DFT results

(100) nickel tantalate surface in P4<sub>2</sub>/mnm, film thickness 7.1 Å by HLE16 → net magnetic moment μ 0.22 Bohr magnetons per atom
As<sub>2</sub>CeLi<sub>3</sub> in P-3m1 by PBEsol+SOC → net magnetic moment μ 0.15 Bohr magnetons per atom